Calculated properties

Crystal & Symmetry & Case & experimental value & Theory & Remark & Result \\
\hline
TaNbN2 & P-6m2 & - & - & GGA-PBE & - & density of states N(E) averaged over approximately E_F ± 0.2 eV 0.538 states/eV per atom \\
AgCu3In2 & Amm2 & - & - & GGA-PBEsol & - & density of states N(E) averaged over approximately E_F ± 0.2 eV 0.249 states/eV per atom \\
Ni₂Fe₃ & Fmmm & - & Fe0.6Ni0.4 (alloy, Fm-3m): ordered moment = 2.44 μB (polycrystal, for Fe, 298 K, disordered, neutron scattering) & GGA-PBEsol & - & density of states N(E) averaged over approximately E_F ± 0.2 eV 0.994 states/eV per atom; electron spin polarization in an energy window around E_F -18.03 %; maximum site-projected spin moment 2.414 μ_B \\
ZrS2 & Fm-3m & - & - & rev-vdW-DF2 & doubtful & density of states N(E) averaged over approximately E_F ± 0.2 eV 0.147 states/eV per atom \\
Nb₃TaSi₃Ge & Pm & - & - & rSCAN & doubtful: the cells may differ in a second way, such as a distortion that only some of them made, so their differences needn't come from the stated change & density of states N(E) averaged over approximately E_F ± 0.2 eV 0.416 states/eV per atom \\
TaMo & Cmmm & - & - & GGA-PBEsol & - & density of states N(E) averaged over approximately E_F ± 0.2 eV 0.663 states/eV per atom; average Fermi velocity 7.006 10⁵ m/s; shear modulus (VRH average) 86.36 GPa; E_Hill 231.6 GPa; ν (Hill average) 0.341; v_L (polycrystal) 5.045 km/s \\
MoSnTe4 & P3m1 & - & - & rev-vdW-DF2 & - & density of states N(E) averaged over approximately E_F ± 0.2 eV 0.697 states/eV per atom \\
tantalum nitride & P6₃/mmc & - & - & GGA-PBEsol & - & density of states N(E) averaged over approximately E_F ± 0.2 eV 0.233 states/eV per atom \\
MgZnSe2 & P4/mmm & - & - & GGA-PBE & doubtful & density of states N(E) averaged over approximately E_F ± 0.2 eV 0.139 states/eV per atom \\
Hg₂BaCTe & P3m1 & - & - & MS2 & - & density of states N(E) averaged over approximately E_F ± 0.2 eV 0.058 states/eV per atom \\
SnTaSr₂O₆ & P4/mmm & P = 5 GPa & - & GGA-PBE & - & density of states N(E) averaged over approximately E_F ± 0.2 eV 0.227 states/eV per atom \\
PbSnH8 & Amm2 & - & - & r²SCAN & - & density of states N(E) averaged over approximately E_F ± 0.2 eV 0.147 states/eV per atom \\
HfErC₄ & Pmmm & (010) biaxial strain, ε_∥ = +1.5%, ε_⊥ = 0 & - & GGA-PBEsol & - & density of states N(E) averaged over approximately E_F ± 0.2 eV 0.900 states/eV per atom; electron spin polarization in an energy window around E_F -78.66 %; maximum site-projected spin moment 2.351 μ_B; strain energy per atom 7.335 meV atom⁻¹; mean in-plane stress σ_∥ (positive = tensile) 7.613 GPa \\
nickel antimonide & Fm3̄m & - & - & GGA-PBE & - & density of states N(E) averaged over approximately E_F ± 0.2 eV 0.659 states/eV per atom; average Fermi velocity 8.603 10⁵ m/s; relative energy vs. the P63/mmc polymorph 269.9 meV atom⁻¹ \\
ReWTe₄ & P6̄m2 & P = 3 GPa & - & LDA & - & density of states N(E) averaged over approximately E_F ± 0.2 eV 0.645 states/eV per atom \\
ordered InP₀.₅Sb₀.₅ & R3m & - & - & SCAN & - & density of states N(E) averaged over approximately E_F ± 0.2 eV 0.034 states/eV per atom \\